When a surface Hf atom (bonded to 4 O and 2 F, and to Cl of the adsorbate; 1.0 Å below the adsorbate-free surface's top heavy atom) beside intact adsorbed SiMe3Cl on HfO2(001) (monoclinic, fluorinated, bridging F: 7.6 nm⁻²) (coverage 0.95 per nm²) is calculated with HSE06 ΔSCF on r2SCAN+rVV10 geometries (remark: its lab check passed, but had no case like this; one of several forms of this termination; the surface is metastable, as it has a lower form; its calibration, in a metal, may not carry over; at best metastable, as a reacted form is lower; less sure for a transition metal in a compound), the core-level Hf 4f7/2 binding energy (from the vacuum level of the adsorbate-free surface, calibrated to one measured line) is 22.71 eV.